crystal & case & functional & remark & excess normal force per unit width per face along the 5.04 Å cell edge (positive in tension) [N/m] & excess in-plane normal force per unit width per face perpendicular to the 5.04 Å cell edge (positive in tension) [N/m] \\
\hline
slab model of the tetragonal HfO$_{2}$ (001) surface (P42/nmc, free-standing, 4 cation layers) & 2 oxygen per 25 Å² of each face exchanged for 2 fluorine apiece, indices for lattice parameters 3.6, 3.6 and 5.2 Å & r2SCAN+rVV10 & not checked against measurements; the film left that phase as it relaxed, and what it became depends on the search & -0.76 & -6.59 \\